Calculated properties

## Pd4P (Pm), (10-1) surface
r2SCAN meta-GGA results
γ<sub>surf</sub>: 1.35 J/m²

## MnCoB (102) (Pnma, No. 62)
r2SCAN meta-GGA results
γ<sub>surf</sub>: 2.63 J/m²

## ZnGeSb2 (Pmma), (011) surface
r²SCAN+rVV10 results
γ<sub>surf</sub>: 0.63 J/m²

## SrI<sub>2</sub> (101) (Pbca, No. 61)
r²SCAN+rVV10 results
remark: perhaps lowered by a distortion
γ<sub>surf</sub>: 0.29 J/m²

## GeSi<sub>2</sub>H (010) (P-1, No. 2)
r2SCAN meta-GGA results
remark: may be polar
γ<sub>surf</sub>: 0.92 J/m²

## Bi<sub>5</sub>Mn<sub>7</sub>O<sub>18</sub> (3-32) (P-1, No. 2)
r2SCAN meta-GGA results
γ<sub>surf</sub>: 0.42 J/m²

## LiFe<sub>4</sub>N<sub>4</sub> (013) (P2<sub>1</sub>/m, No. 11)
r2SCAN meta-GGA results
γ<sub>surf</sub>: 1.01 J/m²

## CuAlBPN<sub>4</sub> (103) (I-4, No. 82)
r2SCAN meta-GGA results
remark: may be polar
γ<sub>surf</sub>: 2.04 J/m²

## Nb<sub>4</sub>V<sub>3</sub>Mn<sub>11</sub> (01-12) (P-3m1, No. 164)
GGA-PBEsol results
γ<sub>surf</sub>: 3.29 J/m²

## ReTe<sub>2</sub>Cl<sub>12</sub> (01-1) (P-1, No. 2)
r²SCAN+rVV10 results
γ<sub>surf</sub>: 0.16 J/m²

## Mn<sub>3</sub>Ir (20-21) (P6<sub>3</sub>/mmc, No. 194)
r2SCAN meta-GGA results
γ<sub>surf</sub>: 1.90 J/m²

## Rb<sub>8</sub>Ag<sub>2</sub>WS<sub>8</sub> (010) (C2, No. 5)
r2SCAN meta-GGA results
γ<sub>surf</sub>: 0.19 J/m²

## Bi2Po2Te (Pnma), (301) surface
r²SCAN+rVV10 results
γ<sub>surf</sub>: 0.26 J/m²

## Ba<sub>2</sub>Mn<sub>2</sub>O<sub>5</sub> (010) (Ama2, No. 40)
r2SCAN meta-GGA results
γ<sub>surf</sub>: 0.94 J/m²

## Na<sub>3</sub>Cd<sub>4</sub>VS<sub>8</sub> (101) (P-4, No. 81)
r²SCAN+rVV10 results
γ<sub>surf</sub>: 0.41 J/m²

## Fe<sub>5</sub>BeB<sub>2</sub> (105) (I4/mcm, No. 140)
r2SCAN meta-GGA results
γ<sub>surf</sub>: 2.93 J/m²

## Ti6MnC6N (R-3), (3-2-12) surface plane
r2SCAN meta-GGA results
γ<sub>surf</sub>: 1.66 J/m²

## Ba<sub>2</sub>Si(BF<sub>4</sub>)<sub>2</sub>F<sub>6</sub> (10-1) (P1, No. 1)
r2SCAN meta-GGA results
γ<sub>surf</sub>: 0.32 J/m²

## Zr<sub>3</sub>Re<sub>3</sub>Si<sub>2</sub>B (0001) (P-62m, No. 189)
r2SCAN meta-GGA results
γ<sub>surf</sub>: 2.76 J/m²

## MnGeO4 (Pmn21), (021) surface
r²SCAN+U results
remark: may be polar
γ<sub>surf</sub>: 1.26 J/m²

## SnGe (120) (Pnnm, No. 58)
r2SCAN meta-GGA results
γ<sub>surf</sub>: 0.82 J/m²

## Pb2ReTcO6 (Imma), (101) surface
r2SCAN meta-GGA results
γ<sub>surf</sub>: 0.82 J/m²

## Hf2Nb2Mn6GaAl (P-3m1), (10-10) surface
r2SCAN meta-GGA results
γ<sub>surf</sub>: 2.17 J/m²

## Mg<sub>2</sub>ZnTe<sub>3</sub> (110) (Cmc2<sub>1</sub>, No. 36)
r2SCAN meta-GGA results
γ<sub>surf</sub>: 0.30 J/m²